Calculated properties

InCl (indium chloride) [Cmcm, No. 63], (010) facet / r2SCAN+rVV10 / γ_surf: 0.18 J/m^2
KLiIr₄Si₄ (potassium lithium iridium silicide) [P4/mmm, No. 123], (001) facet / DFT-PBE / γ_surf: 0.33 J/m^2
Cs₂Ba₂Au₇Sn₂ intermetallic [R3̄m, No. 166], (0001) facet / DFT-PBE / γ_surf: 0.13 J/m^2
Ba₂CaPd₂ intermetallic [P4/mbm, No. 127], (310) facet / DFT (r2SCAN) / γ_surf: 0.52 J/m^2
MgMoN₂ (magnesium molybdenum nitride) [P6₃/mmc, No. 194], (101̄0) facet / DFT (r2SCAN) / γ_surf: 2.64 J/m^2
SrPd₂As₂ (strontium palladium arsenide) [I4/mmm, No. 139], (103) facet / DFT (r2SCAN) / γ_surf: 0.61 J/m^2
LaAuSn [P63mc], (0001) surface / r2SCAN+rVV10 / γ_surf: 1.34 J/m^2
BaSc₃N (barium scandium nitride) [Pm3̄m, No. 221], (100) facet / DFT (r2SCAN) / γ_surf: 0.07 J/m^2
Fe₅S₁₂ (iron sulfide) [C2/m, No. 12], (100) facet, alternative termination, non-spin-polarized / r2SCAN+rVV10 / γ_surf: 0.83 J/m^2
Ba2TeO5 [Pnma], (001) surface / DFT (r2SCAN) / γ_surf: 0.48 J/m^2
β-LuBO₃, (011̄2) facet / r2SCAN+rVV10 / γ_surf: 1.32 J/m^2
Nd₂MgN₂Se [P6₃/mmc, No. 194], (101̄0) facet / DFT (r2SCAN) (remark: may be polar) / γ_surf: 0.90 J/m^2
LuNi₄Sn intermetallic [F4̄3m, No. 216], (111) facet, spin polarisation off / DFT-PBE / γ_surf: 1.43 J/m^2
CaRhSi₃ (calcium rhodium silicide) [I4mm, No. 107], (101) facet / DFT (r2SCAN) / γ_surf: 1.18 J/m^2
La₂BiO₂ (lanthanum bismuth oxide) [I4/mmm, No. 139], (101) facet / DFT (r2SCAN) / γ_surf: 0.76 J/m^2
La₃Mg₃Ni₂Zn intermetallic [P6̄2m, No. 189], (101̄1) facet, spin polarisation off / DFT (r2SCAN) / γ_surf: 0.99 J/m^2
ScF3 [Pm-3m], (100) surface / DFT (r2SCAN) / γ_surf: 0.67 J/m^2
PdCd [P4/mmm], (110) surface / DFT (r2SCAN) / γ_surf: 1.17 J/m^2
Al3IrO6 [R3], (2-1-13) surface / DFT (r2SCAN) (remark: may be polar) / γ_surf: 2.07 J/m^2
RbNaPd₄P₄ (rubidium sodium palladium phosphide) [Pmc2₁, No. 26], (100) facet / DFT (r2SCAN) / γ_surf: 0.32 J/m^2
CuZnS₂ (copper zinc sulfide) [I4̄2d, No. 122], (102) facet / DFT (r2SCAN) / γ_surf: 0.53 J/m^2
LiLa₂Th₂Te₅ (lithium lanthanum thorium telluride) [R3̄m, No. 166], (0001) facet / r2SCAN+rVV10 / γ_surf: 0.32 J/m^2
LuRh [Pm-3m], (111) surface / DFT-PBE / γ_surf: 1.64 J/m^2
La₃Y intermetallic [Pm3̄m, No. 221], (221) facet / DFT-PBE / γ_surf: 0.85 J/m^2
TbNiZn intermetallic [P6̄2m, No. 189], (112̄0) facet, spin polarisation off / DFT (r2SCAN) / γ_surf: 1.37 J/m^2
NbOCl₃ [Cc, No. 9], (021) facet / r2SCAN+rVV10 / γ_surf: 0.21 J/m^2
TlPb₂Cl₇ (thallium lead chloride) [C2/m, No. 12], (110) facet / r2SCAN+rVV10 (remark: perhaps lowered by a distortion) / γ_surf: 0.22 J/m^2
RhPtGe (rhodium platinum germanide) [Pnma, No. 62], (101) facet / DFT (r2SCAN) / γ_surf: 1.80 J/m^2
LiSmCu₂P₂ (lithium samarium copper phosphide) [P3̄m1, No. 164], (011̄2) facet / DFT (r2SCAN) / γ_surf: 0.83 J/m^2
Ba₂CaAl₂Ge₂ (barium calcium aluminum germanide) [Immm, No. 71], (010) facet / DFT-PBE / γ_surf: 0.23 J/m^2
SnP [I4mm], (101) surface / DFT (r2SCAN) / γ_surf: 0.35 J/m^2
rock-salt SrO, (100) facet / r2SCAN+rVV10 / γ_surf: 0.76 J/m^2